{"formula": "La3O3(BO3)", "sg": "R-3", "xc": "r2SCAN meta-GGA", "magnetization M [Bohr magnetons per atom]": 0.00}
{"formula": "Th2Co7", "sg": "R-3m", "xc": "r2SCAN meta-GGA", "magnetization M [Bohr magnetons per atom]": 0.92}
{"formula": "GdNb4Ge", "sg": "Cmcm", "xc": "r2SCAN meta-GGA", "magnetization M [Bohr magnetons per atom]": 1.29}
{"formula": "OsBeB3", "sg": "R3m", "xc": "DFT (PBE)", "magnetization M [Bohr magnetons per atom]": 0.00}
{"formula": "potassium tetrafluoroferrate(III)", "sg": "Pmm2", "xc": "DFT (PBE)", "magnetization M [Bohr magnetons per atom]": 0.27}
{"formula": "Zr5Os3C", "sg": "P4/nmm", "xc": "r2SCAN meta-GGA", "magnetization M [Bohr magnetons per atom]": 0.00}
{"formula": "KReCl6", "sg": "P4_2/m", "xc": "r2SCAN meta-GGA", "magnetization M [Bohr magnetons per atom]": 0.25}
{"formula": "PtAg3", "sg": "R-3m", "xc": "r2SCAN meta-GGA", "magnetization M [Bohr magnetons per atom]": 0.00}
{"formula": "ordered Ba2Ge0.5Si0.5O2", "sg": "Pmn2_1", "xc": "r2SCAN meta-GGA", "magnetization M [Bohr magnetons per atom]": 0.00}
{"formula": "Ba2Bi2O7", "sg": "Imma", "xc": "r2SCAN meta-GGA", "magnetization M [Bohr magnetons per atom]": 0.00}
{"formula": "Ti8NbC", "sg": "R-3m", "xc": "r2SCAN meta-GGA", "magnetization M [Bohr magnetons per atom]": 0.00}
{"formula": "LiIr2B2", "sg": "I4/mmm", "xc": "r2SCAN meta-GGA", "magnetization M [Bohr magnetons per atom]": 0.00}
{"formula": "CaCo3O4", "sg": "Pmn2_1", "xc": "r2SCAN+U", "remark": "the magnetic order is undecided", "magnetization M [Bohr magnetons per atom]": 0.38}
{"formula": "CrBTeO5", "sg": "P21/m", "xc": "r2SCAN+U", "magnetization M [Bohr magnetons per atom]": 0.00}
{"formula": "BaFe2As2", "sg": "I4/mmm", "xc": "r2SCAN meta-GGA", "magnetization M [Bohr magnetons per atom]": 0.00}
{"formula": "lanthanum triiodide", "sg": "Fddd", "xc": "r2SCAN meta-GGA", "magnetization M [Bohr magnetons per atom]": 0.00}
{"formula": "KPtPb", "sg": "P2_13", "xc": "r2SCAN meta-GGA", "magnetization M [Bohr magnetons per atom]": 0.00}
{"formula": "Heusler Cu2TiIn", "sg": "Fm-3m", "xc": "DFT (PBE)", "magnetization M [Bohr magnetons per atom]": 0.00}
{"formula": "CrGeO3", "sg": "P2_1/c", "xc": "r2SCAN+U", "magnetization M [Bohr magnetons per atom]": 0.00}
{"formula": "BaSc2O4", "sg": "Cmcm", "xc": "DFT (PBE)", "magnetization M [Bohr magnetons per atom]": 0.00}
{"formula": "NiAlCrO4", "sg": "P2_1", "xc": "r2SCAN+U", "magnetization M [Bohr magnetons per atom]": 0.14}
{"formula": "Ca6N", "sg": "R-3", "xc": "r2SCAN+rVV10", "magnetization M [Bohr magnetons per atom]": 0.00}
{"formula": "ordered Na0.5Li0.5VCl3", "sg": "P312", "xc": "r2SCAN+U", "magnetization M [Bohr magnetons per atom]": 0.00}
{"formula": "Al3O3N", "sg": "R-3m", "xc": "HSE06 hybrid DFT", "magnetization M [Bohr magnetons per atom]": 0.00}
{"formula": "Ba3MgBi2", "sg": "I4/mmm", "xc": "DFT (PBE)", "magnetization M [Bohr magnetons per atom]": 0.00}
{"formula": "CuBeS2", "sg": "P-4m2", "xc": "r2SCAN+rVV10", "magnetization M [Bohr magnetons per atom]": 0.00}
{"formula": "Pt4Se3Br2", "sg": "C2/c", "xc": "r2SCAN+rVV10", "magnetization M [Bohr magnetons per atom]": 0.00}
{"formula": "KSc2InTe4", "sg": "R-3m", "xc": "HSEsol", "magnetization M [Bohr magnetons per atom]": 0.00}
{"formula": "NaCaAs", "sg": "P4/nmm", "xc": "DFT (PBE)", "magnetization M [Bohr magnetons per atom]": 0.00}
{"formula": "MgSnP2", "sg": "I-42d", "xc": "r2SCAN meta-GGA", "magnetization M [Bohr magnetons per atom]": 0.00}
{"formula": "Rb2TcOF4", "sg": "P4/mmm", "xc": "r2SCAN meta-GGA", "magnetization M [Bohr magnetons per atom]": 0.38}
{"formula": "Mn3RhC", "sg": "Pm-3m", "xc": "r2SCAN meta-GGA", "magnetization M [Bohr magnetons per atom]": 0.00}